DFT results

Task: estimate the r2SCAN+U result for YPtGaO$_{5}$ in P2$_{1}$2$_{1}$2$_{1}$.
Answer: net magnetic moment 0.00 μB/atom

Q: What does r²SCAN give for TiNb$_{3}$N$_{4}$ in Pm$\bar{3}$m?
A: The net magnetic moment is 0.00 μB/atom.

Task: estimate the r²SCAN result for La$_{2}$NbO$_{4}$ in P2/m.
Answer: net magnetic moment 0.00 μB/atom

Task: estimate the r2SCAN+U result for NiRuSbO$_{6}$ in Cmmm.
Answer: net magnetic moment 0.00 μB/atom

Task: estimate the r²SCAN result for TaCO$_{4}$ in P4$_{2}$/mnm.
Answer: net magnetic moment 0.00 μB/atom

Q: What does r2SCAN+U give for Cu$_{2}$ScO$_{4}$ in C2/c?
A: The net magnetic moment is 0.00 μB/atom.

Q: What does r²SCAN give for FeCoCu$_{2}$Be$_{3}$ in I4mm (remark: the magnetic order is undecided)?
A: The net magnetic moment is 0.00 μB/atom.

Q: What does r²SCAN give for YMgRh3Zn in R3m?
A: The net magnetic moment is 0.00 μB/atom.

Task: estimate the r²SCAN result for Cr$_{3}$Co$_{7}$Ga$_{6}$ in R$\bar{3}$m.
Answer: net magnetic moment 0.30 μB/atom

Task: estimate the r²SCAN result for Co$_{2}$Pd$_{5}$GaS$_{2}$ in I4/mmm.
Answer: net magnetic moment 0.32 μB/atom

Task: estimate the r²SCAN result for Ga$_{3}$WN$_{5}$ in Cmc2$_{1}$.
Answer: net magnetic moment 0.00 μB/atom

Task: estimate the r2SCAN+U result for NiTiMoO$_{6}$ in Cm.
Answer: net magnetic moment 0.00 μB/atom

Task: estimate the r²SCAN result for Co$_{3}$RhIn$_{4}$ in Im$\bar{3}$m.
Answer: net magnetic moment 0.15 μB/atom

Task: estimate the r²SCAN result for Ag3NiPd6Se8 in P1 (remark: the magnetic order is undecided).
Answer: net magnetic moment 0.08 μB/atom

Q: What does PBEsol give for Mn$_{3}$Ni$_{2}$Be$_{20}$Al$_{5}$ in C2?
A: The net magnetic moment is 0.13 μB/atom.

Q: What does r²SCAN give for ThFe$_{2}$AlC in Cmcm?
A: The net magnetic moment is 0.00 μB/atom.

Task: estimate the r²SCAN result for ZrBe12 in I4/mmm.
Answer: net magnetic moment 0.00 μB/atom

Q: What does r²SCAN give for InSi in P-1?
A: The net magnetic moment is 0.00 μB/atom.

Task: estimate the r2SCAN+U+rVV10 result for CuFe$_{5}$O$_{8}$ in F$\bar{4}$3m.
Answer: net magnetic moment 1.07 μB/atom
In experiments on Cu0.5Fe2.5O4 (alloy, spinel, Fd-3m), the saturation moment per atom is 0.723 μB (polycrystal, quenched from 1150 °C).

Q: What does r2SCAN+rVV10 give for PbZr$_{3}$O$_{2}$ in P$\bar{4}$m2 (remark: the magnetic order is undecided)?
A: The net magnetic moment is 0.02 μB/atom.

Q: What does r2SCAN+U give for CoF$_{2}$ (cobalt difluoride) in Pbca?
A: The net magnetic moment is 0.00 μB/atom.

Q: What does r²SCAN give for Zn$_{2}$Ti$_{3}$O$_{8}$ in P$\bar{4}$?
A: The net magnetic moment is 0.00 μB/atom.

Q: What does r2SCAN+rVV10 give for Co$_{2}$Mn$_{3}$SiO$_{10}$(OH)$_{2}$ in P2/m?
A: The net magnetic moment is 0.00 μB/atom.

Task: estimate the r2SCAN+rVV10 result for ScGe$_{3}$As$_{5}$ in R3m.
Answer: net magnetic moment 0.00 μB/atom

Task: estimate the r²SCAN result for Ni2ZnB2 in Cmmm.
Answer: net magnetic moment 0.00 μB/atom

Q: What does r2SCAN+rVV10 give for AgZn$_{2}$BSe$_{4}$ in I$\bar{4}$2m?
A: The net magnetic moment is 0.00 μB/atom.

Task: estimate the r2SCAN+rVV10 result for Pt$_{2}$ScInTe$_{5}$ in R$\bar{3}$m.
Answer: net magnetic moment 0.00 μB/atom

Task: estimate the r2SCAN+rVV10 result for BiSb2S5 in C2.
Answer: net magnetic moment 0.00 μB/atom

Task: estimate the r²SCAN result for Sr$_{3}$Sc$_{3}$Sb$_{4}$ in P4/m.
Answer: net magnetic moment 0.01 μB/atom

Q: What does r2SCAN+rVV10 give for La$_{3}$MoAs$_{5}$ in P2$_{1}$/c?
A: The net magnetic moment is 0.00 μB/atom.

Task: estimate the r2SCAN+U result for CoRuBO$_{5}$ in P4/nmm.
Answer: net magnetic moment 0.00 μB/atom

Q: What does r²SCAN give for InIrO in P$\bar{1}$?
A: The net magnetic moment is 0.00 μB/atom.